Simulation summary

Ti<sub>2</sub>Ta<sub>2</sub>Nb<sub>2</sub>C<sub>3</sub> in C2/m, +1.5% equibiaxial strain in (001); r²SCAN; unit cell dimension a: 11.07 Å; unit-cell edge length b: 3.177 Å; c-axis length: 7.416 Å; mass density: 8.985 g/cm³; ⟨d<sub>NN</sub>⟩: 2.144 Å; minimum first-shell distance around Ta: 2.159 Å